Relaxed structures from a DFT study of interstitial C near the interface of nitrided SiO2 on the polar faces of 4H-SiC

They can include metastable forms and reference structures, such as a clean host or a free molecule. Learned potentials proposed many of the starting structures, and made any amorphous part.

A periodic cell (C84H3N13O62Si122, charge +1, net moment 1 μB), relaxed in r2SCAN:
284
Lattice="11.0972 0 0 -0.4268 11.089 0 -0.4669 -0.38 26.8402" pbc="T T T"
C 7.965 0.656 0.638
C 2.032 2.036 0.739
C 3.284 7.268 0.708
C 0.196 7.913 0.703
C 10.108 2.893 0.784
C 6.334 6.496 0.774
N 5.001 1.353 0.94
C 1.199 5.03 0.863
N 8.367 8.76 0.921
N 5.399 9.537 0.892
N 10.537 10.947 0.927
N 7.093 3.578 0.968
N 4.188 4.259 0.984
N 9.245 5.799 1.016
N 2.445 10.223 0.952
Si 5.021 7.828 1.31
Si 1.987 8.524 1.345
Si 10.041 9.26 1.32
Si 7.091 9.969 1.311
Si 1.574 0.299 1.382
Si 9.723 1.103 1.353
Si 6.671 1.877 1.383
Si 3.758 2.566 1.39
Si 0.75 3.304 1.427
Si 8.773 4.107 1.434
Si 5.839 4.751 1.445
Si 2.935 5.489 1.43
Si 8.044 7.05 1.428
Si 4.134 10.732 1.384
Si -0.166 6.223 1.485
C 9.682 1.11 3.244
C 4.99 7.749 3.22
C 1.989 8.474 3.242
C 10.125 9.215 3.231
C 7.123 9.998 3.224
C 1.578 0.356 3.268
C 6.704 1.837 3.268
C 3.712 2.57 3.279
C 0.738 3.31 3.296
C 8.83 4.062 3.304
C 5.855 4.805 3.311
C 2.877 5.541 3.299
C -0.123 6.262 3.333
C 7.978 7.031 3.299
C 4.139 10.711 3.268
Si 6.272 0.118 3.902
Si 3.286 0.848 3.911
Si 0.3 1.583 3.904
Si 8.404 2.332 3.909
Si 5.424 3.07 3.92
Si 2.448 3.808 3.922
Si 10.544 4.537 3.934
Si 7.556 5.303 3.934
Si 4.58 6.038 3.917
Si 1.588 6.764 3.92
Si 9.689 7.514 3.923
Si 6.696 8.269 3.887
Si 3.707 8.984 3.881
Si 0.721 9.716 3.891
Si 8.836 10.461 3.871
C 6.276 0.12 5.801
C 3.292 0.856 5.804
C 0.304 1.589 5.794
C 8.413 2.333 5.8
C 5.433 3.077 5.806
C 2.447 3.817 5.807
C 10.549 4.549 5.814
C 7.559 5.304 5.815
C 4.58 6.043 5.805
C 1.589 6.773 5.811
C 9.69 7.518 5.808
C 6.696 8.261 5.791
C 3.712 8.986 5.789
C 0.73 9.718 5.789
C 8.838 10.461 5.774
Si 1.585 0.353 6.413
Si 9.693 1.093 6.407
Si 6.708 1.843 6.431
Si 3.728 2.584 6.424
Si 0.738 3.318 6.421
Si 8.835 4.066 6.419
Si 5.854 4.807 6.434
Si 2.877 5.545 6.426
Si -0.125 6.285 6.421
Si 7.981 7.03 6.431
Si 4.995 7.765 6.431
Si 2.01 8.496 6.434
Si 10.121 9.239 6.424
Si 7.13 9.98 6.421
Si 4.142 10.712 6.428
C 1.592 0.353 8.295
C 9.696 1.092 8.288
C 6.711 1.85 8.321
C 3.737 2.591 8.305
C 0.743 3.324 8.303
C 8.833 4.076 8.293
C 5.853 4.81 8.325
C 2.883 5.55 8.308
C -0.127 6.295 8.3
C 7.986 7.032 8.324
C 4.996 7.765 8.325
C 2.012 8.499 8.335
C 10.126 9.247 8.319
C 7.132 9.982 8.316
C 4.144 10.715 8.327
Si -0.108 -0.117 8.943
Si 7.992 0.618 8.943
Si 2.041 2.068 8.902
Si 10.101 2.828 8.877
Si 7.136 3.581 8.947
Si 1.17 5.083 8.903
Si 9.273 5.793 8.941
Si 8.419 8.76 8.948
Si 5.003 1.355 8.952
Si 4.149 4.316 8.96
Si 6.277 6.536 8.955
Si 3.293 7.268 8.97
Si 0.3 8.008 8.959
Si 5.425 9.483 8.958
Si 2.437 10.223 8.969
C 10.097 2.832 10.729
C 7.998 0.627 10.843
C 2.054 2.062 10.767
C 7.146 3.591 10.845
C 1.173 5.1 10.768
C 9.279 5.795 10.846
C 8.425 8.772 10.845
C -0.096 -0.104 10.85
C 5.002 1.36 10.853
C 4.154 4.323 10.873
C 6.283 6.54 10.854
C 3.287 7.265 10.883
C 0.292 8.008 10.87
C 5.423 9.478 10.861
C 2.435 10.222 10.887
Si 0.742 3.329 11.169
Si 9.722 1.139 11.437
Si 8.874 4.06 11.446
Si 7.999 7.043 11.447
Si 1.602 0.39 11.517
Si 6.71 1.866 11.453
Si 3.714 2.596 11.479
Si 5.873 4.818 11.488
Si 2.852 5.536 11.505
Si -0.114 6.27 11.497
Si 4.994 7.747 11.507
Si 1.992 8.49 11.506
Si 10.135 9.271 11.475
Si 7.13 9.993 11.46
Si 4.153 10.721 11.48
C 0.748 3.328 12.896
C 9.744 1.169 13.334
C 6.7 1.881 13.331
C 8.01 7.058 13.317
C 3.704 2.613 13.397
C 8.912 4.052 13.372
C 5.915 4.835 13.405
C 4.978 7.725 13.436
C 1.974 8.486 13.401
C 10.138 9.304 13.384
C 7.131 10.005 13.352
C 4.159 10.711 13.381
C 1.611 0.419 13.523
C 2.834 5.505 13.452
C -0.124 6.251 13.457
Si 0.372 1.84 13.917
Si 8.429 2.359 13.923
Si 2.224 3.738 13.913
Si -0.365 4.383 13.915
Si 7.67 5.332 13.935
Si 8.839 10.541 13.912
Si 6.285 0.154 13.962
Si 3.359 0.89 14.031
Si 5.442 3.134 13.998
Si 9.688 7.586 13.965
Si 6.711 8.262 13.984
Si 3.693 8.984 13.951
Si 4.563 5.968 14.066
Si 1.566 6.729 14.095
Si 0.728 9.752 14.093
C 0.738 3.306 15.219
H 6.725 8.263 15.467
O 8.45 2.181 15.572
O 7.944 5.46 15.56
O 3.477 8.959 15.578
O 8.643 10.701 15.559
N 6.378 0.406 15.731
O 3.703 0.973 15.658
O 4.578 5.695 15.716
N 9.505 7.8 15.684
N 5.429 3.119 15.77
N 1.596 6.802 15.877
N 0.725 9.457 15.867
Si 8.025 0.724 16.151
Si 5.125 1.478 16.297
H 0.719 3.285 16.309
Si 2.126 8.428 16.302
Si 8.968 6.349 16.439
Si 5.048 4.514 16.741
Si 10.442 8.815 16.724
O 10.328 5.481 16.764
Si 0.584 6.3 17.21
O 8.237 0.741 17.74
O 8.19 6.846 17.742
O 3.954 3.943 17.841
O 6.131 5.206 17.761
O 0.017 7.747 17.761
O 2.642 8.281 17.817
O 4.988 1.531 17.922
O 9.659 9.706 17.908
Si 6.823 6.465 18.492
O 1.125 5.707 18.647
O 5.855 7.774 18.561
Si 3.997 2.577 18.71
O 2.5 1.963 18.753
O 0.199 0.743 18.858
Si 7.565 0.505 19.145
O 1.946 10.378 19.088
O 6.066 10.419 19.181
Si 10.006 10.524 19.228
Si 2.464 8.856 19.291
Si 1.74 0.737 19.414
Si 5.51 8.934 19.627
O 7.229 1.917 19.797
O 7.36 6.133 19.979
O 3.938 8.969 19.96
O 8.997 0.012 20.052
Si 0.666 6.446 20.053
O 10.111 6.412 20.12
O 1.473 7.882 20.131
O 4.465 2.698 20.242
O 8.801 4.059 20.436
O -0.386 9.819 20.521
Si 8.76 5.684 20.66
O 1.629 0.79 21.043
Si 7.788 2.928 20.961
O 6.326 8.613 20.968
O 1.115 5.681 21.41
Si 5.095 2.614 21.723
O 6.468 3.5 21.683
Si 0.314 10.709 21.744
Si 9.053 0.412 21.805
O 8.627 1.935 21.933
O 5.559 1.115 22.168
O 8.585 5.951 22.233
O 10.514 0.271 22.413
Si 6.585 9.176 22.44
O 7.585 10.466 22.373
O 4.028 3.103 22.797
O 1.207 9.946 22.826
Si 1.26 5.75 23.021
O 5.242 9.747 23.099
O 7.288 8.033 23.256
Si 5.322 0.189 23.488
O 1.853 4.337 23.506
Si 7.719 6.505 23.465
O 2.292 6.912 23.46
O 6.391 5.61 23.684
O 3.749 0.23 23.786
O -0.126 6.021 23.785
Si 3.195 3.653 24.061
Si 2.071 10.373 24.157
O 4.59 7.292 24.629
O 6.242 0.648 24.75
O 4.179 4.681 24.815
Si 5.292 5.844 24.841
O 8.611 6.542 24.787
Si 2.996 7.513 24.779
O 2.625 9.065 24.885
O 9.202 9.72 24.871
O 1.565 0.133 25.141
O 2.695 2.52 25.092
Si 10.065 5.971 25.128
C 8.113 10.11 25.072
O 8.442 1.986 25.189
O 0.028 2.179 25.209
O 9.818 4.375 25.432
Si 7.638 0.599 25.602
Si 1.473 1.647 25.716
Si 9.74 2.792 25.791
O 2.539 6.719 26.121
O -0.322 7.056 26.145
O 6.122 5.88 26.216
H 0.768 4.662 26.61

A periodic cell (C84H3N13O62Si122), relaxed in r2SCAN:
284
Lattice="11.0972 0 0 -0.4268 11.089 0 -0.4669 -0.38 26.8402" pbc="T T T"
C 7.984 0.687 0.539
C 2.023 2.046 0.717
C 3.289 7.285 0.699
C 0.207 7.932 0.694
C 10.127 2.921 0.81
C 6.335 6.504 0.769
N 5.004 1.365 0.925
C 1.22 5.045 0.876
N 8.384 8.769 0.923
N 5.404 9.551 0.872
N 2.449 10.235 0.945
N 10.543 10.954 0.907
N 7.093 3.596 0.981
N 4.194 4.271 0.981
N 9.253 5.806 1.01
Si 7.107 9.99 1.247
Si 9.726 1.118 1.313
Si 5.028 7.844 1.294
Si 1.994 8.538 1.34
Si 10.047 9.273 1.311
Si 1.575 0.309 1.367
Si 6.681 1.889 1.354
Si 3.756 2.575 1.365
Si 0.763 3.318 1.433
Si 8.776 4.12 1.439
Si 5.842 4.764 1.448
Si 2.948 5.505 1.43
Si 8.051 7.063 1.408
Si 4.14 10.744 1.365
Si -0.156 6.234 1.474
C 9.682 1.12 3.219
C 6.71 1.844 3.246
C 4.993 7.762 3.208
C 1.992 8.486 3.236
C 10.129 9.227 3.223
C 7.128 10.018 3.187
C 1.579 0.366 3.256
C 3.712 2.579 3.263
C 0.746 3.322 3.299
C 8.831 4.075 3.306
C 5.855 4.816 3.312
C 2.885 5.555 3.299
C -0.119 6.275 3.324
C 7.98 7.041 3.284
C 4.142 10.722 3.253
Si 6.277 0.127 3.881
Si 3.287 0.858 3.896
Si 0.299 1.592 3.889
Si 8.407 2.34 3.894
Si 5.426 3.077 3.903
Si 2.454 3.819 3.916
Si 10.547 4.549 3.928
Si 7.557 5.316 3.929
Si 4.584 6.052 3.912
Si 1.592 6.776 3.913
Si 9.69 7.526 3.911
Si 6.701 8.287 3.863
Si 3.71 8.996 3.869
Si 0.723 9.728 3.882
Si 8.836 10.474 3.85
C 6.277 0.128 5.784
C 3.291 0.864 5.791
C 0.301 1.597 5.782
C 8.413 2.341 5.788
C 5.433 3.083 5.793
C 2.449 3.825 5.801
C 10.55 4.559 5.807
C 7.558 5.314 5.809
C 4.581 6.054 5.799
C 1.589 6.782 5.803
C 9.689 7.527 5.798
C 6.697 8.273 5.774
C 3.712 8.995 5.778
C 0.729 9.727 5.78
C 8.837 10.47 5.759
Si 1.583 0.362 6.402
Si 9.691 1.1 6.397
Si 6.708 1.85 6.418
Si 3.728 2.591 6.414
Si 0.737 3.326 6.411
Si 8.834 4.074 6.41
Si 5.853 4.814 6.424
Si 2.877 5.554 6.419
Si -0.127 6.295 6.414
Si 7.98 7.041 6.421
Si 4.996 7.776 6.42
Si 2.009 8.505 6.425
Si 10.118 9.249 6.414
Si 7.129 9.989 6.408
Si 4.142 10.721 6.415
C 1.586 0.359 8.284
C 9.691 1.098 8.277
C 6.708 1.856 8.309
C 3.734 2.597 8.294
C 0.738 3.33 8.293
C 8.83 4.082 8.284
C 5.849 4.815 8.314
C 2.879 5.556 8.299
C -0.131 6.303 8.292
C 7.983 7.039 8.315
C 4.994 7.772 8.313
C 2.007 8.505 8.325
C 10.121 9.254 8.309
C 7.128 9.989 8.304
C 4.141 10.721 8.313
Si -0.115 -0.111 8.938
Si 7.988 0.623 8.937
Si 4.999 1.361 8.942
Si 2.036 2.074 8.892
Si 10.096 2.832 8.871
Si 7.133 3.587 8.938
Si 1.165 5.089 8.894
Si 9.269 5.8 8.935
Si 6.274 6.542 8.946
Si 8.414 8.767 8.943
Si 5.422 9.491 8.949
Si 4.146 4.321 8.951
Si 3.29 7.274 8.96
Si 0.294 8.017 8.955
Si 2.432 10.23 8.958
C 10.089 2.833 10.721
C -0.106 -0.1 10.845
C 7.991 0.631 10.836
C 4.994 1.363 10.839
C 2.046 2.066 10.755
C 7.14 3.595 10.834
C 1.167 5.104 10.757
C 9.274 5.799 10.839
C 6.277 6.543 10.843
C 8.416 8.777 10.839
C 4.148 4.326 10.861
C 3.281 7.268 10.868
C 0.282 8.015 10.866
C 5.416 9.483 10.851
C 2.426 10.227 10.872
Si 0.734 3.332 11.16
Si 9.712 1.142 11.442
Si 6.702 1.87 11.446
Si 8.868 4.062 11.442
Si 7.992 7.046 11.442
Si 1.592 0.393 11.509
Si 3.706 2.598 11.468
Si 5.867 4.82 11.481
Si 2.846 5.538 11.495
Si -0.119 6.274 11.494
Si 4.988 7.751 11.497
Si 1.987 8.493 11.495
Si 10.121 9.279 11.482
Si 7.122 9.998 11.462
Si 4.142 10.725 11.47
C 0.737 3.328 12.885
C 9.729 1.171 13.342
C 6.687 1.885 13.316
C 8.001 7.059 13.308
C 3.692 2.611 13.379
C 8.904 4.051 13.362
C 5.907 4.834 13.395
C 2.828 5.504 13.436
C 4.971 7.726 13.419
C 1.97 8.486 13.382
C 10.115 9.313 13.394
C 7.113 10.01 13.351
C 4.14 10.714 13.364
C 1.596 0.417 13.504
C -0.125 6.253 13.452
Si 0.361 1.839 13.91
Si 8.41 2.361 13.93
Si 2.216 3.736 13.9
Si -0.371 4.383 13.91
Si 7.664 5.331 13.929
Si 3.686 8.985 13.939
Si 6.258 0.162 13.958
Si 3.338 0.89 14.02
Si 5.426 3.131 13.992
Si 9.679 7.584 13.963
Si 6.701 8.264 13.979
Si 8.807 10.555 13.953
Si 4.556 5.969 14.053
Si 1.57 6.733 14.093
Si 0.721 9.746 14.081
C 0.738 3.301 15.207
O 7.953 5.452 15.546
H 6.712 8.255 15.461
O 3.646 0.978 15.646
O 8.395 2.199 15.571
O 3.49 8.946 15.564
O 8.558 10.743 15.59
N 6.306 0.419 15.704
O 4.563 5.702 15.696
N 9.508 7.779 15.676
N 5.383 3.117 15.754
N 0.738 9.434 15.832
N 1.634 6.8 15.876
Si 7.93 0.763 16.201
Si 5.065 1.481 16.304
H 0.722 3.276 16.296
Si 2.137 8.442 16.306
Si 8.99 6.321 16.434
Si 5.012 4.513 16.725
O 10.361 5.449 16.71
Si -0.624 8.782 16.707
Si 0.611 6.265 17.191
O 6.117 5.179 17.723
O 0.031 7.696 17.737
O 7.932 0.886 17.78
O 3.89 3.959 17.801
O 8.231 6.771 17.758
O 2.601 8.424 17.834
O 9.741 9.691 17.833
O 4.916 1.555 17.922
Si 6.871 6.366 18.516
O 1.142 5.668 18.627
Si 3.983 2.631 18.739
O 5.961 7.703 18.657
O 0.295 0.644 18.805
O 2.513 2.002 18.948
Si 10.01 10.479 19.213
Si 7.629 0.412 19.283
O 6.034 10.367 19.327
Si 2.488 8.863 19.369
O 2.101 10.433 19.376
Si 1.733 0.746 19.552
Si 5.556 8.852 19.724
O 9.012 -0.214 19.804
O 7.414 5.858 19.942
Si 0.669 6.405 20.036
O 3.97 8.779 20.002
O 7.407 1.766 20.135
O 10.122 6.284 20.14
O 1.447 7.851 20.107
O 4.594 2.907 20.199
O -0.369 9.814 20.546
O 8.922 3.942 20.835
Si 8.785 5.57 20.753
O 6.295 8.464 21.113
O 1.423 0.879 21.151
Si 7.904 2.768 21.318
O 1.162 5.663 21.395
Si 5.096 2.733 21.721
Si 0.207 10.694 21.809
O 6.536 3.471 21.854
O 5.396 1.2 22.143
O 8.518 6.161 22.232
O 7.533 10.536 22.163
O 8.642 1.923 22.493
Si 6.506 9.329 22.451
O 10.502 0.087 22.713
O 3.951 3.236 22.732
O 1.244 9.929 22.793
Si 8.963 0.412 22.983
Si 1.245 5.799 22.999
O 5.114 9.9 23.025
O 2.284 6.949 23.447
Si 5.212 0.318 23.482
O 1.768 4.393 23.568
Si 7.686 6.47 23.565
O 6.342 5.565 23.691
O -0.154 6.139 23.724
C 7.141 8.246 23.798
O 3.659 0.328 23.856
Si 3.119 3.671 24.042
Si 2.034 10.382 24.143
O 8.679 0.093 24.552
O 4.567 7.262 24.622
O 6.144 0.823 24.73
Si 5.242 5.802 24.849
Si 2.985 7.538 24.769
O 4.118 4.651 24.851
O 8.6 6.329 24.867
O 7.099 8.681 24.948
O 2.647 9.096 24.88
O 2.583 2.517 25.038
O 1.491 0.09 25.149
Si 10.133 5.994 25.12
O -0.102 2.069 25.213
O 8.228 2.385 25.377
Si 7.592 0.854 25.5
O 10.078 4.408 25.477
Si 1.39 1.618 25.684
Si 9.721 2.871 25.833
O 2.519 6.749 26.116
O -0.312 7.128 26.12
O 6.084 5.844 26.216
H 0.8 4.665 26.627

A periodic cell (C84H3N13O62Si122, charge -2), relaxed in r2SCAN:
284
Lattice="11.0972 0 0 -0.4268 11.089 0 -0.4669 -0.38 26.8402" pbc="T T T"
Si 9.719 0.871 0.332
C 7.798 0.703 0.602
C 1.989 2.039 0.731
C 10.077 2.886 0.697
C 3.254 7.26 0.726
C 0.184 7.906 0.732
C 6.309 6.496 0.79
C 1.169 5.008 0.884
N 8.342 8.765 0.936
N 5.355 9.525 0.904
N 10.603 10.868 0.894
N 4.953 1.352 0.98
N 7.045 3.575 1.009
N 4.157 4.257 0.998
N 9.213 5.781 1.03
N 2.432 10.216 0.976
Si 4.995 7.829 1.318
Si 10.024 9.252 1.327
Si 7.06 10.021 1.268
Si 1.55 0.295 1.389
Si 6.648 1.87 1.434
Si 3.715 2.559 1.395
Si 0.671 3.266 1.416
Si 8.755 4.044 1.428
Si 2.898 5.477 1.439
Si 8.026 7.051 1.433
Si 1.963 8.524 1.369
Si 4.109 10.73 1.398
Si 5.812 4.747 1.459
Si -0.197 6.201 1.485
C 4.968 7.743 3.234
C 10.103 9.21 3.243
C 7.1 10 3.22
C 1.558 0.353 3.283
C 6.672 1.838 3.314
C 3.68 2.568 3.295
C 0.702 3.294 3.3
C 8.807 4.041 3.312
C 5.826 4.802 3.33
C 2.851 5.535 3.314
C -0.147 6.253 3.342
C 7.956 7.024 3.311
C 1.97 8.469 3.266
C 4.118 10.706 3.291
C 9.665 1.095 3.397
Si 6.26 0.114 3.908
Si 3.258 0.842 3.916
Si 0.23 1.56 3.899
Si 8.417 2.285 3.909
Si 5.399 3.063 3.932
Si 2.406 3.794 3.918
Si 10.516 4.516 3.93
Si 7.542 5.287 3.929
Si 4.556 6.034 3.921
Si 1.562 6.757 3.922
Si 9.669 7.514 3.922
Si 6.683 8.278 3.878
Si 3.688 8.98 3.888
Si 0.693 9.719 3.893
Si 8.821 10.499 3.859
C 6.263 0.11 5.82
C 3.279 0.847 5.819
C 0.309 1.585 5.824
C 8.38 2.338 5.833
C 5.407 3.072 5.825
C 2.425 3.81 5.816
C 10.53 4.536 5.824
C 7.541 5.296 5.823
C 4.56 6.037 5.817
C 1.57 6.764 5.821
C 9.674 7.505 5.817
C 6.676 8.252 5.798
C 3.695 8.978 5.803
C 0.71 9.712 5.803
C 8.814 10.426 5.803
Si 1.568 0.35 6.418
Si 9.676 1.081 6.375
Si 6.693 1.839 6.435
Si 3.707 2.576 6.424
Si 0.721 3.301 6.424
Si 8.813 4.052 6.422
Si 5.837 4.799 6.432
Si 2.857 5.535 6.423
Si -0.146 6.271 6.419
Si 7.964 7.022 6.424
Si 4.98 7.758 6.429
Si 1.989 8.49 6.433
Si 10.096 9.23 6.428
Si 7.12 9.967 6.427
Si 4.131 10.705 6.429
C 1.581 0.338 8.311
C 9.683 1.08 8.29
C 6.694 1.838 8.337
C 3.722 2.58 8.314
C 0.729 3.316 8.319
C 8.822 4.07 8.306
C 5.841 4.801 8.331
C 2.87 5.538 8.313
C -0.139 6.285 8.308
C 7.976 7.023 8.33
C 4.986 7.755 8.332
C 2 8.487 8.344
C 10.116 9.234 8.335
C 7.117 9.97 8.333
C 4.131 10.703 8.338
Si -0.123 -0.127 8.944
Si 7.984 0.608 8.943
Si 2.026 2.055 8.904
Si 10.087 2.812 8.877
Si 7.126 3.57 8.945
Si 1.156 5.071 8.903
Si 9.262 5.784 8.942
Si 4.99 1.343 8.955
Si 4.138 4.304 8.956
Si 6.269 6.526 8.952
Si 3.283 7.256 8.964
Si 0.287 7.998 8.964
Si 8.408 8.752 8.953
Si 5.415 9.475 8.962
Si 2.425 10.212 8.971
C 10.088 2.818 10.736
C 2.047 2.048 10.774
C 7.14 3.579 10.848
C 1.167 5.086 10.771
C -0.104 -0.116 10.863
C 7.991 0.615 10.852
C 4.993 1.347 10.859
C 4.15 4.308 10.872
C 9.273 5.785 10.851
C 6.28 6.529 10.854
C 3.284 7.249 10.879
C 0.285 7.997 10.881
C 8.42 8.762 10.857
C 5.417 9.467 10.87
C 2.429 10.208 10.895
Si 0.734 3.314 11.167
Si 9.714 1.126 11.447
Si 8.868 4.049 11.445
Si 1.596 0.375 11.521
Si 6.704 1.855 11.453
Si 3.708 2.581 11.478
Si 5.87 4.806 11.483
Si 2.849 5.52 11.496
Si -0.119 6.256 11.495
Si 7.995 7.031 11.45
Si 4.992 7.735 11.499
Si 1.991 8.473 11.501
Si 10.127 9.263 11.492
Si 7.125 9.983 11.47
Si 4.145 10.709 11.485
C 0.745 3.309 12.896
C 9.739 1.157 13.349
C 6.695 1.872 13.327
C 8.011 7.046 13.322
C 3.701 2.598 13.396
C 8.909 4.041 13.371
C 5.916 4.825 13.399
C 2.837 5.484 13.437
C 4.984 7.71 13.42
C 1.985 8.46 13.39
C 10.135 9.297 13.412
C 7.126 9.995 13.364
C 4.154 10.698 13.386
C 1.611 0.4 13.532
C -0.123 6.232 13.45
Si 0.37 1.822 13.921
Si 8.421 2.35 13.929
Si 2.224 3.721 13.908
Si -0.367 4.366 13.914
Si 7.672 5.32 13.939
Si 3.702 8.964 13.94
Si 6.278 0.149 13.97
Si 3.357 0.878 14.041
Si 5.439 3.126 13.996
Si 9.693 7.567 13.97
Si 6.711 8.25 13.985
Si 8.825 10.54 13.958
Si 4.564 5.958 14.051
Si 1.57 6.7 14.082
Si 0.749 9.72 14.096
C 0.742 3.29 15.218
H 6.717 8.241 15.468
O 8.424 2.202 15.571
O 7.951 5.449 15.561
O 3.523 8.897 15.567
O 8.586 10.737 15.595
N 6.347 0.417 15.719
O 3.691 0.98 15.666
O 4.577 5.707 15.697
N 9.539 7.761 15.685
N 5.419 3.13 15.759
N 0.802 9.378 15.844
N 1.622 6.727 15.857
Si 7.974 0.766 16.206
Si 5.117 1.49 16.306
H 0.727 3.268 16.307
Si 2.186 8.34 16.297
Si 8.983 6.324 16.451
Si 5.039 4.529 16.732
Si -0.572 8.754 16.706
O 10.338 5.433 16.752
Si 0.616 6.221 17.2
O 6.113 5.229 17.745
O 0.074 7.67 17.744
O 8.026 0.917 17.78
O 3.916 3.964 17.797
O 8.207 6.822 17.75
O 2.732 8.13 17.794
O 9.806 9.699 17.797
O 5.009 1.581 17.923
Si 6.862 6.422 18.542
O 1.149 5.621 18.633
O 2.544 1.919 18.72
Si 4 2.612 18.7
O 5.945 7.75 18.712
O 0.262 0.679 18.862
O 2.015 10.29 18.874
Si 2.518 8.787 19.241
O 6.014 10.44 19.228
Si 10.028 10.45 19.208
Si 7.672 0.412 19.265
Si 1.821 0.631 19.328
Si 5.555 8.957 19.732
O 8.565 10.739 19.774
O 7.431 5.922 19.959
Si 0.696 6.386 20.041
O 3.953 8.913 19.975
O 7.487 1.746 20.143
O 10.148 6.277 20.125
O 1.51 7.818 20.071
O 4.502 2.854 20.2
O -0.275 9.743 20.464
O 8.894 3.962 20.811
Si 8.802 5.59 20.762
O 1.892 0.603 20.949
O 6.322 8.678 21.11
Si 7.901 2.781 21.335
O 1.187 5.677 21.412
Si 0.36 10.709 21.645
Si 5.066 2.658 21.707
O 6.488 3.438 21.807
O 10.666 0.565 22.048
O 5.379 1.108 22.059
O 8.577 6.162 22.24
O 7.732 10.581 22.303
O 8.624 1.993 22.541
Si 6.708 9.365 22.522
O 3.959 3.161 22.752
Si 9.275 0.533 22.855
O 1.09 9.94 22.856
Si 1.288 5.824 23.024
O 5.365 9.905 23.225
O 2.364 6.95 23.45
O 7.372 8.229 23.398
Si 5.241 0.307 23.471
Si 7.732 6.679 23.504
O 1.817 4.41 23.568
O 3.664 0.209 23.744
O 6.391 5.787 23.675
O -0.101 6.211 23.731
Si 3.175 3.7 24.059
Si 1.975 10.395 24.157
O 9.761 0.106 24.317
O 6.057 1.035 24.665
O 4.579 7.372 24.718
O 4.197 4.731 24.765
Si 5.292 5.916 24.849
O 8.635 6.633 24.816
Si 2.978 7.562 24.815
O 2.526 9.092 24.913
O 1.504 0.2 25.133
O 2.659 2.566 25.084
Si 10.116 6.111 25.099
O -0.034 2.307 25.189
O 8.13 2.569 25.233
C 8.887 -0.033 25.439
O 9.951 4.538 25.408
Si 7.456 1.006 25.556
Si 1.394 1.717 25.697
Si 9.65 2.973 25.752
O 2.514 6.725 26.13
O -0.283 7.16 26.145
O 6.109 5.88 26.229
H 0.729 4.646 26.633
